DFT results

With RPBE, we obtain for the (1 0 3) ThCu2Si2 surface (No. 139) a RPBE E_ads(N2, molecular) of -0.17 eV.

With RPBE, we obtain for the (210) surface of PrMgSn (Pnma) a RPBE E_ads(N2, molecular) of -0.53 eV.

With RPBE, we obtain for the (0 1 0) CaAgAl2 surface (No. 63) a RPBE E_ads(N2, molecular) of -0.18 eV.

With RPBE, we obtain for the (1 0 3) ScNi2Si2 surface (No. 139) a RPBE E_ads(N2, molecular) of -0.28 eV.